Calculated properties

Formula	Space group	Theory	Remark	ΔE relative to the NiAs-type structure [meV per atom]
HfPo	F-43m	HISS+SOC	doubtful: it includes the strain energy of another functional's geometry	864.6
zinc blende SnTe	-	DFT-HSE06	doubtful: it includes the strain energy of another functional's geometry	236.1